Calculated properties

PBEsol+U gives a neutral thorium antisite on the iron site in ThFe4P12 (Im-3, cubic) (34-atom simulation cell) a calculated gap between filled and empty levels of 0.000 eV.
mTASK predicts that a neutral As interstitial in Ga6P2As3Sb (Pmm2) (24-atom cell) has a calculated gap between filled and empty levels of 0.000 eV.
DSH gives a substitutional indium impurity at the iron site (site 1 of 2) in Rb4K2Fe2O5 (Cm, monoclinic) (site fraction 1/4) a calculated gap between filled and empty levels of 1.093 eV, a net spin moment of the cell of 3 μB and a largest spin moment on one atom of 3.787 μB.
DFT (r2SCAN) predicts that a neutral niobium vacancy (site 5 of 6) in Nb3Se5 (P1, triclinic) (48-atom simulation cell) has a calculated gap between filled and empty levels of 0.000 eV.
DFT (LDA) predicts that a neutral bismuth vacancy in In2PBi (I-42d, tetragonal) (32-atom simulation cell) has a calculated gap between filled and empty levels of 0.000 eV.
DFT (LDA) predicts that a substitutional aluminum impurity at the tin site (next to 2 S and 4 Se) in ZrSn3S4Se4 (Cm, monoclinic) (site fraction 1/6) has a calculated gap between filled and empty levels of 0.000 eV.
DD-RSH-CAM predicts that a substitutional iron impurity at the silicon site in akimotoite (magnesium metasilicate) (site fraction 1/14) has a calculated gap between filled and empty levels of 5.490 eV, a net spin moment of the cell of 2 μB and a largest spin moment on one atom of 2.446 μB.
DSH predicts that a substitutional carbon impurity at the nitrogen site (next to 1 Al and 3 Ga) in ordered Ga0.75Al0.25N (Pmm2, orthorhombic) (site fraction 1/16) has a calculated gap between filled and empty levels of 1.683 eV, a net spin moment of the cell of 1 μB and a largest spin moment on one atom of 0.334 μB.
r2SCAN+rVV10 gives a neutral fluorine vacancy in VOF (vanadium(III) oxyfluoride) (P41212, tetragonal) (24-atom simulation cell) a calculated gap between filled and empty levels of 0.100 eV.
hybrid DFT (HSE06) predicts that Er substituting for Al (site 2 of 4) in Al6N5As (R3) (1 in 12) has a calculated gap between filled and empty levels of 2.752 eV, a net spin moment of the cell of 3 μB and a largest spin moment on one atom of 2.965 μB.
HSE06+D3(BJ) gives Cl substituting for Se in Po2Bi2Se (R-3m) (1 in 7) a calculated gap between filled and empty levels of 0.000 eV.
GW (G0W0@r2SCAN) gives a substitutional iron impurity at the silicon site in Bi2Si3O9 (P63/m, hexagonal) (site fraction 1/6) a calculated gap between filled and empty levels of 2.378 eV.
DFT-PBEsol gives a substitutional bismuth impurity at the platinum site (site 4 of 4) in a sheet of ordered PtS0.75Se1.25 (12.5% Bi substitution) a calculated gap between filled and empty levels of 0.000 eV.
DFT (r2SCAN) predicts that C substituting for N (site 2 of 7) in YSc5AlN7 (Cm) (1 in 14) has a calculated gap between filled and empty levels of 0.000 eV.
hybrid DFT (HSE06) predicts that a neutral oxygen vacancy in Ba2CdTeO6 (Fm-3m, cubic) (30-atom simulation cell) has a calculated gap between filled and empty levels of 0.523 eV.
DFT-PBEsol predicts that P substituting for Se in Hg4SeTe3 (Pmn21) (1 in 4) has a calculated gap between filled and empty levels of 0.000 eV.
hybrid DFT (HSE06) predicts that a neutral gallium vacancy (next to 3 N) in Ga3N2As (P63mc, hexagonal) (48-atom simulation cell) has a calculated gap between filled and empty levels of 0.000 eV.
DFT-PBEsol predicts that a neutral gold vacancy (next to 3 P) in ordered SrAuP0.5As0.5 (P-6m2, hexagonal) (24-atom simulation cell) has a calculated gap between filled and empty levels of 0.000 eV.
r2SCANh gives ordered HgSn0.5Ge0.5As2 (I-4, tetragonal) (remark: doubtful: the k-points may have missed a band edge, or a crossing of bands) a calculated gap between filled and empty levels of 0.026 eV.
DFT-PBEsol predicts that Pb substituting for Ag in AgHg2GaS4 (I-42m) (1 in 4) has a calculated gap between filled and empty levels of 0.000 eV and a calculated widest gap near the Fermi level of 0.238 eV.
r2SCAN+D3(BJ) predicts that In substituting for Te in hexagonal GaTe (P63/mmc) (1 in 16) has a calculated gap between filled and empty levels of 0.000 eV.
DD-r2SCANH gives a substitutional nitrogen impurity at the oxygen site (site 4 of 4) in YScTa2O8 (C2, monoclinic) (site fraction 1/16) a calculated gap between filled and empty levels of 3.112 eV, a net spin moment of the cell of 1 μB and a largest spin moment on one atom of 0.561 μB.
hybrid DFT (HSE06) predicts that a substitutional niobium impurity at the hafnium site in K2HfPoO6 (Fm-3m, cubic) (site fraction 1/4) has a calculated gap between filled and empty levels of 0.000 eV.
LDA+SOC gives HfPdSi (Pnma, orthorhombic) a calculated gap between filled and empty levels of 0.000 eV.
vdW-DF2 predicts that Cd3S2Se (Immm, orthorhombic) has a calculated gap between filled and empty levels of 0.000 eV.
DFT (r2SCAN) predicts that a neutral gallium vacancy (site 1 of 3) in Ga3Al2N2P3 (Cm, monoclinic) (30-atom simulation cell) has a calculated gap between filled and empty levels of 0.116 eV.
DFT-PBEsol gives Ga2Al4N3P3 (P3m1, trigonal) a calculated gap between filled and empty levels of 0.000 eV.
DFT-PBEsol gives a neutral tellurium antisite on the cadmium site (site 3 of 3) in MgCd3Hg2Te6 (P3m1, trigonal) (36-atom simulation cell) a calculated gap between filled and empty levels of 0.076 eV.
SOGGA predicts that a substitutional zinc impurity at the magnesium site in MgScZrIr (F-43m, cubic) (site fraction 1/8) has a calculated gap between filled and empty levels of 0.000 eV.
hybrid DFT (HSE06) predicts that a neutral H vacancy in Mg2RuH6 (Fm-3m) (72-atom cell) has a calculated gap between filled and empty levels of 1.374 eV, a net spin moment of the cell of 1 μB and a largest spin moment on one atom of 0.149 μB.
DFT (LDA) gives ordered Si0.5Ge0.25Sn0.25 (Pmm2, orthorhombic) (+1.5% (001) epitaxial strain, {001} in tetragonal indexing) a calculated gap between filled and empty levels of 0.118 eV.
r2SCAN+D3(BJ)-ATM+SOC predicts that a neutral antimony vacancy (site 2 of 4) in ordered InAs0.2Sb0.8 (Cm, monoclinic) (30-atom simulation cell) has a calculated gap between filled and empty levels of 0.000 eV.